{"formula": "Mg2YAsO6", "sg": "#146", "xc": "r2SCAN meta-GGA", "computed electronic band gap [eV]": 4.45}
{"formula": "TaPd", "sg": "P4/nmm", "case": "+3% biaxial strain in the (001) plane", "xc": "PET-MAD-S 1.6 (machine-learned potential)", "energy difference ΔE with respect to the unstrained lattice [meV/atom]": 20.74, "average of the two in-plane principal stresses (tension taken as positive) [GPa]": 6.295}
{"formula": "BaCaRuInO6", "sg": "#216", "xc": "DFT (PBEsol)", "remark": "not the ground state", "E_form [eV atom⁻¹]": -1.92}
{"formula": "C4H6N4O3Se2", "sg": "#2", "xc": "r2SCAN+D3(BJ)", "conduction-band effective mass [m_0]": 2.76}